1. TiN(100) slab, bare before N was replaced by 3 F at 2.8 per nm², recoil ejection of Ti from the surface, kick along the outward normal to the Ti atom, which has 1 Ti-N and 4 Ti-F bonds to the surface and lies 0.20 Å below the highest atom, 0.71 nm² cell at 0 K: r²SCAN length of its Ti-N bond to the surface (before the kick) 1.95 Å, mean length of its Ti-F bonds to the surface (before the kick) 1.97 Å, Bader charge of the kicked Ti (before the kick) 1.92 e, mean Bader charge of the F bonded to it (before the kick) -0.74 e, mean Bader charge of the N bonded to it (before the kick) -1.82 e